Relaxed structures from a DFT study of TiI4 adsorbed on Si-terminated C54-TiSi2(111) precovered with 8.8 CH3 per nm²

They can include metastable forms and reference structures, such as a clean host or a free molecule. Learned potentials proposed many of the starting structures, and made any amorphous part.

A slab (C12H36I4Si48Ti25, net moment 0.3 μB), relaxed in rev-vdW-DF2 with the first 30 atoms held:
125
Lattice="11.8869 0 0 -3.2621 11.4608 0 0 0 27.5" pbc="T T F"
Si 0.07 2.651 6
Si 6.014 2.651 6
Si 2.945 6.471 6
Si 8.889 6.471 6
Si -0.123 10.292 6
Si 5.82 10.292 6
Si 3.042 1.896 6.934
Si 8.986 1.896 6.934
Si -0.026 5.716 6.934
Si 5.917 5.716 6.934
Si 2.849 9.536 6.934
Si 8.792 9.536 6.934
Ti 5.072 0.384 7.256
Ti 11.016 0.384 7.256
Ti 2.004 4.204 7.256
Ti 7.947 4.204 7.256
Ti -1.065 8.024 7.256
Ti 4.879 8.024 7.256
Ti -0.968 3.448 8.19
Ti 4.975 3.448 8.19
Ti 1.907 7.269 8.19
Ti 7.85 7.269 8.19
Ti -1.162 11.089 8.19
Ti 4.782 11.089 8.19
Si 1.062 1.936 8.512
Si 7.005 1.936 8.512
Si 3.937 5.757 8.512
Si 9.88 5.757 8.512
Si 0.868 9.577 8.512
Si 6.812 9.577 8.512
Si 0.893 5.024 9.446
Si 6.837 5.026 9.445
Si 3.985 1.219 9.453
Si 9.927 1.223 9.453
Si -2.124 8.825 9.484
Si 3.822 8.825 9.485
Si 2.914 3.455 9.708
Si 8.859 3.457 9.709
Si 2.704 11.085 9.69
Si 8.645 11.088 9.685
Si -0.134 7.276 9.775
Si 5.809 7.277 9.779
Si 2.772 6.408 10.432
Si 8.718 6.412 10.434
Si -0.055 2.726 10.533
Si 5.894 2.729 10.528
Si -0.174 10.373 10.697
Si 5.773 10.377 10.702
Ti 1.945 1.222 11.068
Ti 7.891 1.226 11.073
Ti -1.03 5.025 11.136
Ti 4.915 5.024 11.132
Ti 1.791 8.704 11.182
Ti 7.73 8.704 11.19
Ti 4.928 0.404 11.921
Ti 10.882 0.424 11.904
Ti 1.865 4.213 11.876
Ti 7.808 4.216 11.874
Si -2.286 10.381 11.938
Si 3.665 10.384 11.947
Ti -1.04 8.123 11.98
Ti 4.91 8.125 11.988
Si 3.874 2.738 12.336
Si 9.815 2.741 12.36
Si 2.989 6.533 12.677
Si 8.929 6.531 12.681
Si 0.565 6.264 12.948
Si 0.321 2.47 13.03
Si 6.264 2.468 13.016
Si 6.504 6.256 12.955
H 3.415 0.469 13.643
H 9.366 0.444 13.656
Si 0.874 9.413 13.674
Si 6.82 9.398 13.7
H -1.678 8.351 13.935
C 3.269 3.47 14.042
H 2.334 4.085 14.034
H 4.267 8.355 13.959
H 5.166 0.248 14.14
H 11.12 0.231 14.134
C 9.215 3.474 14.071
H 8.281 4.088 14.054
C 0.881 11.27 14.164
C 6.836 11.255 14.182
C -0.942 9.114 14.3
C 5.007 9.106 14.34
H -1.473 10.073 14.382
H 4.481 10.067 14.42
H 4.039 4.116 14.48
H 9.986 4.124 14.502
H 3.051 2.638 14.728
H 8.996 2.643 14.758
C 6.331 2.287 14.939
C 0.352 6.019 14.855
C 6.288 6.005 14.861
C 0.39 2.293 14.957
H -0.338 5.173 14.986
H 5.58 5.172 14.993
H 2.386 7.826 15.052
H 8.34 7.81 15.076
H 1.033 1.437 15.221
H 6.975 1.429 15.197
C 1.918 8.812 15.16
C 7.873 8.798 15.182
H 0.596 11.326 15.227
H 6.567 11.333 15.248
H -0.771 8.764 15.333
H 5.336 2.097 15.363
H 11.28 2.103 15.379
H 0.805 3.186 15.444
H 6.742 3.18 15.429
H 7.231 5.722 15.354
H 1.299 5.758 15.353
H -0.081 6.876 15.385
H 5.876 6.868 15.396
H 5.168 8.742 15.369
H 8.663 9.534 15.377
H 2.703 9.55 15.365
H 1.269 8.792 16.05
H 7.23 8.777 16.076
I -1.37 11.019 17.764
I 3.557 3.416 17.934
I 6.047 0.018 18.183
Ti 3.755 1.007 18.833
I 3.492 1.001 21.375

A slab (C12H36I4Si48Ti25, net moment 0.3 μB), relaxed in rev-vdW-DF2 with the first 30 atoms held:
125
Lattice="11.8869 0 0 -3.2621 11.4608 0 0 0 27.5" pbc="T T F"
Si 0.07 2.651 6
Si 6.014 2.651 6
Si 2.945 6.471 6
Si 8.889 6.471 6
Si -0.123 10.292 6
Si 5.82 10.292 6
Si 3.042 1.896 6.934
Si 8.986 1.896 6.934
Si -0.026 5.716 6.934
Si 5.917 5.716 6.934
Si 2.849 9.536 6.934
Si 8.792 9.536 6.934
Ti 5.072 0.384 7.256
Ti 11.016 0.384 7.256
Ti 2.004 4.204 7.256
Ti 7.947 4.204 7.256
Ti -1.065 8.024 7.256
Ti 4.879 8.024 7.256
Ti -0.968 3.448 8.19
Ti 4.975 3.448 8.19
Ti 1.907 7.269 8.19
Ti 7.85 7.269 8.19
Ti -1.162 11.089 8.19
Ti 4.782 11.089 8.19
Si 1.062 1.936 8.512
Si 7.005 1.936 8.512
Si 3.937 5.757 8.512
Si 9.88 5.757 8.512
Si 0.868 9.577 8.512
Si 6.812 9.577 8.512
Si 0.895 5.022 9.444
Si 6.838 5.024 9.447
Si 3.985 1.223 9.451
Si 9.933 1.216 9.458
Si -2.117 8.829 9.488
Si 3.815 8.825 9.483
Si 2.917 3.457 9.712
Si 8.856 3.451 9.707
Si 2.702 11.09 9.685
Si 8.655 11.08 9.69
Si -0.137 7.274 9.775
Si 5.809 7.279 9.776
Si 2.775 6.407 10.434
Si 8.713 6.419 10.426
Si -0.052 2.728 10.535
Si 5.89 2.725 10.535
Si -0.175 10.375 10.702
Si 5.763 10.372 10.694
Ti 1.95 1.222 11.064
Ti 7.89 1.221 11.077
Ti -1.037 5.024 11.12
Ti 4.919 5.028 11.142
Ti 1.783 8.696 11.189
Ti 7.733 8.716 11.196
Ti 4.94 0.424 11.907
Ti 10.875 0.399 11.902
Ti 1.859 4.204 11.881
Ti 7.818 4.214 11.876
Si 3.652 10.371 11.936
Ti -1.027 8.141 11.985
Ti 4.893 8.119 11.98
Si -2.283 10.392 11.977
Si 9.83 2.734 12.346
Si 3.874 2.738 12.356
Si 2.978 6.522 12.681
Si 8.952 6.535 12.669
Si 0.55 6.252 12.941
Si 6.537 6.291 12.932
Si 0.345 2.418 13.021
Si 6.266 2.48 13.036
H 3.463 0.436 13.621
Si 0.889 9.384 13.707
Si 6.763 9.513 13.652
H -1.677 8.372 13.948
H 8.884 0.369 13.957
H 10.667 0.625 13.988
H 8.308 4.086 14.045
H 4.287 8.275 13.951
H 5.209 0.207 14.129
C 3.28 3.484 14.061
C 9.246 3.477 14.06
H 2.343 4.095 14.058
C 0.919 11.245 14.168
C 6.583 11.36 14.2
C -0.926 9.105 14.341
C 4.982 9.074 14.319
H 4.386 9.989 14.433
H -1.435 10.073 14.435
H 4.052 4.141 14.482
H 10.015 4.135 14.483
H 9.034 2.65 14.753
H 3.077 2.657 14.76
C 0.317 5.987 14.84
C 6.372 6.047 14.842
C 0.424 2.194 14.938
C 6.327 2.304 14.966
H -0.164 5.004 14.959
H 5.637 5.244 14.998
H 2.46 7.819 15.049
H 8.339 7.979 15.014
C 7.859 8.96 15.119
H 1.003 1.284 15.171
H 6.967 1.445 15.234
C 1.923 8.764 15.196
H 0.626 11.354 15.225
H 7.321 5.728 15.302
H -0.331 6.726 15.328
H 5.199 8.704 15.335
H 8.638 9.715 15.283
H 6.656 11.283 15.299
H -0.574 2.085 15.384
H 5.328 2.124 15.386
H 0.916 3.042 15.433
H 6.743 3.2 15.447
H 1.269 5.949 15.39
H 6.014 6.922 15.394
H -0.768 8.722 15.363
H 2.653 9.536 15.474
H 7.235 8.94 16.027
H 1.25 8.635 16.059
I 3.576 5.605 17.546
I 3.101 1.435 17.904
I -0.199 4.034 18.445
Ti 2.33 3.734 18.813
I 2.869 3.884 21.306

A slab (C12H36I4Si48Ti25, net moment 0.3 μB), relaxed in rev-vdW-DF2 with the first 30 atoms held:
125
Lattice="11.8869 0 0 -3.2621 11.4608 0 0 0 27.5" pbc="T T F"
Si 0.07 2.651 6
Si 6.014 2.651 6
Si 2.945 6.471 6
Si 8.889 6.471 6
Si -0.123 10.292 6
Si 5.82 10.292 6
Si 3.042 1.896 6.934
Si 8.986 1.896 6.934
Si -0.026 5.716 6.934
Si 5.917 5.716 6.934
Si 2.849 9.536 6.934
Si 8.792 9.536 6.934
Ti 5.072 0.384 7.256
Ti 11.016 0.384 7.256
Ti 2.004 4.204 7.256
Ti 7.947 4.204 7.256
Ti -1.065 8.024 7.256
Ti 4.879 8.024 7.256
Ti -0.968 3.448 8.19
Ti 4.975 3.448 8.19
Ti 1.907 7.269 8.19
Ti 7.85 7.269 8.19
Ti -1.162 11.089 8.19
Ti 4.782 11.089 8.19
Si 1.062 1.936 8.512
Si 7.005 1.936 8.512
Si 3.937 5.757 8.512
Si 9.88 5.757 8.512
Si 0.868 9.577 8.512
Si 6.812 9.577 8.512
Si 0.896 5.021 9.446
Si 6.841 5.021 9.448
Si 3.997 1.211 9.457
Si 9.94 1.212 9.457
Si -2.122 8.829 9.487
Si 3.821 8.83 9.487
Si 2.913 3.449 9.706
Si 8.857 3.451 9.709
Si 2.716 11.076 9.696
Si 8.661 11.073 9.698
Si -0.137 7.279 9.775
Si 5.807 7.276 9.771
Si 2.768 6.42 10.425
Si 8.716 6.421 10.431
Si -0.05 2.731 10.546
Si 5.892 2.728 10.548
Si -0.195 10.369 10.695
Si 5.744 10.37 10.685
Ti 1.956 1.216 11.06
Ti 7.897 1.218 11.064
Ti -1.037 5.03 11.12
Ti 4.901 5.026 11.114
Ti 1.785 8.716 11.188
Ti 7.728 8.721 11.178
Ti 4.934 0.399 11.9
Ti 10.87 0.386 11.906
Ti 1.871 4.19 11.884
Ti 7.811 4.193 11.889
Ti -1.045 8.132 11.989
Ti 4.901 8.142 11.976
Si -2.283 10.384 12.015
Si 3.652 10.383 12.006
Si 3.912 2.736 12.341
Si 9.856 2.736 12.331
Si 2.975 6.533 12.668
Si 8.897 6.543 12.68
Si 0.567 6.258 12.926
Si 6.488 6.254 12.931
Si 0.381 2.382 13.032
Si 6.319 2.392 13.048
Si 0.833 9.515 13.65
Si 6.779 9.536 13.632
H 2.83 0.302 13.939
H 8.775 0.324 13.933
H 10.527 0.71 13.945
H -1.664 8.264 13.924
H 4.289 8.274 13.911
H 4.585 0.68 13.957
C 9.311 3.493 14.049
C 3.36 3.482 14.065
H 2.427 4.096 14.073
H 8.377 4.107 14.059
C 0.558 11.358 14.181
C 6.507 11.38 14.163
C 5.062 8.96 14.35
H 10.097 4.15 14.446
C -0.868 8.908 14.381
H 4.148 4.132 14.467
H -1.396 9.8 14.734
H 4.514 9.859 14.651
H 3.163 2.651 14.759
H 9.118 2.671 14.755
C 0.373 5.98 14.825
C 6.238 6.016 14.831
C 0.457 2.091 14.942
C 6.398 2.133 14.967
H 2.51 8.107 15.035
H 8.429 8.115 15.034
H 0.886 1.095 15.147
H 0.681 4.955 15.075
H 6.598 5.022 15.132
H -0.683 6.085 15.119
H 5.164 6.075 15.073
C 1.966 9.055 15.121
C 7.902 9.074 15.107
H 6.869 1.16 15.186
H 8.644 9.872 15.242
H -0.58 8.315 15.261
H 5.341 8.415 15.264
H 2.694 9.864 15.269
H 0.643 11.294 15.28
H 6.601 11.311 15.261
H -0.544 2.122 15.397
H 5.393 2.128 15.414
H 0.971 6.657 15.449
H 6.77 6.751 15.447
H 1.075 2.839 15.457
H 6.987 2.91 15.473
H 1.342 9.015 16.029
H 7.281 9.06 16.018
I 9.137 5.851 17.494
I 9.371 1.67 17.931
I 0.92 4.08 18.475
Ti 10.261 3.935 18.807
I 9.699 4.164 21.289

A slab (C12H36I4Si48Ti25, net moment 0.3 μB), relaxed in rev-vdW-DF2 with the first 30 atoms held:
125
Lattice="11.8869 0 0 -3.2621 11.4608 0 0 0 27.5" pbc="T T F"
Si 0.07 2.651 6
Si 6.014 2.651 6
Si 2.945 6.471 6
Si 8.889 6.471 6
Si -0.123 10.292 6
Si 5.82 10.292 6
Si 3.042 1.896 6.934
Si 8.986 1.896 6.934
Si -0.026 5.716 6.934
Si 5.917 5.716 6.934
Si 2.849 9.536 6.934
Si 8.792 9.536 6.934
Ti 5.072 0.384 7.256
Ti 11.016 0.384 7.256
Ti 2.004 4.204 7.256
Ti 7.947 4.204 7.256
Ti -1.065 8.024 7.256
Ti 4.879 8.024 7.256
Ti -0.968 3.448 8.19
Ti 4.975 3.448 8.19
Ti 1.907 7.269 8.19
Ti 7.85 7.269 8.19
Ti -1.162 11.089 8.19
Ti 4.782 11.089 8.19
Si 1.062 1.936 8.512
Si 7.005 1.936 8.512
Si 3.937 5.757 8.512
Si 9.88 5.757 8.512
Si 0.868 9.577 8.512
Si 6.812 9.577 8.512
Si 0.896 5.02 9.447
Si 6.839 5.019 9.446
Si 3.996 1.213 9.458
Si 9.94 1.211 9.458
Si -2.12 8.829 9.486
Si 3.821 8.829 9.485
Si 8.857 3.45 9.706
Si 2.913 3.452 9.709
Si 2.716 11.075 9.698
Si 8.66 11.075 9.698
Si -0.136 7.277 9.774
Si 5.806 7.277 9.77
Si 2.77 6.42 10.429
Si 8.713 6.419 10.424
Si -0.051 2.729 10.547
Si 5.892 2.729 10.547
Si -0.198 10.373 10.69
Si 5.745 10.369 10.692
Ti 1.955 1.22 11.066
Ti 7.898 1.217 11.065
Ti -1.04 5.028 11.116
Ti 4.905 5.029 11.118
Ti 1.784 8.72 11.177
Ti 7.73 8.718 11.176
Ti 4.932 0.398 11.903
Ti 10.872 0.392 11.906
Ti 1.865 4.191 11.889
Ti 7.814 4.189 11.886
Ti -1.04 8.14 11.982
Ti 4.896 8.133 11.979
Si -2.289 10.384 12.01
Si 3.653 10.382 12.011
Si 3.914 2.743 12.342
Si 9.859 2.74 12.339
Si 2.959 6.538 12.675
Si 8.915 6.536 12.667
Si 0.551 6.253 12.936
Si 6.509 6.26 12.918
Si 0.376 2.385 13.048
Si 6.319 2.39 13.049
Si 0.832 9.533 13.63
Si 6.775 9.529 13.626
H 2.818 0.314 13.941
H 8.747 0.302 13.928
H 4.568 0.707 13.947
H 4.286 8.243 13.9
H -1.657 8.265 13.915
H 10.496 0.703 13.951
C 3.362 3.493 14.066
C 9.305 3.484 14.063
H 2.427 4.105 14.072
H 8.373 4.099 14.069
C 0.552 11.374 14.169
C 6.48 11.368 14.165
C 5.072 8.913 14.341
C -0.873 8.934 14.359
H 4.147 4.149 14.466
H 10.093 4.135 14.465
H -1.414 9.826 14.689
H 4.529 9.797 14.689
H 3.167 2.664 14.764
H 9.106 2.653 14.757
C 0.329 6.003 14.84
C 6.311 6.003 14.818
C 0.45 2.111 14.968
C 6.391 2.118 14.97
H 2.503 8.122 15.014
H 8.447 8.13 15.025
H 0.667 4.994 15.12
H 6.658 4.995 15.091
H -0.737 6.085 15.107
H 5.249 6.074 15.101
C 1.968 9.075 15.091
C 7.908 9.082 15.097
H 0.91 1.132 15.181
H 6.845 1.137 15.186
H 5.368 8.339 15.232
H 2.705 9.877 15.228
H 8.638 9.891 15.228
H -0.58 8.367 15.255
H 0.651 11.299 15.266
H 6.563 11.288 15.264
H -0.556 2.112 15.412
H 5.384 2.127 15.412
H 6.874 6.716 15.433
H 1.041 2.884 15.478
H 6.986 2.889 15.48
H 0.895 6.716 15.453
H 1.356 9.05 16.008
H 7.287 9.062 16.007
I 3.351 6.243 17.632
I 4.701 10.237 18.04
I 7.328 7.021 18.695
Ti 4.901 7.826 18.959
I 4.236 7.799 21.426
